{"formula": "glassy InGaZnO4", "case": "13 non-hydroxyl O atoms (those within 4 Å of the defect) at interstitial H (charge +1; as a hydroxyl; nearest metals Zn at 2.4 Å, In at 2.7 Å, In at 2.9 Å, Zn at 2.9 Å and In at 2.9 Å)", "xc": "DFT-r2SCAN", "remark": "not checked against measurements; a learned potential made the glass; includes a lasting rearrangement of the glass; without the cell's charged background, about 0.2 eV higher per unit of positive charge", "mean O 1s binding energy shift in the initial-state approximation, relative to the same atoms without the defect [eV]": -0.05}
{"formula": "(101) face of alpha-cristobalite SiO2 carrying 4.9 hydroxyls per square nanometre as single silanols", "case": "C atom (in C5H13OSi; bonded to 3 H and Si; one of 2 alike) of the adsorbed product of the step O-SiMe2(NMe2)* + iPrOH → O-SiMe2(OiPr)* + HNMe2 (earlier: SiMe2(NMe2)2 binds at O-H and loses NMe2 as HNMe2), coverage 0.61 per nm²", "xc": "PBEsol ΔSCF on r²SCAN+rVV10 geometries", "remark": "not checked against measurements; the product may have lower forms", "change in C 1s binding energy from that of C bonded to one Si and 3 H in bis(dimethylamino)dimethylsilane vapour [eV]": 0.52}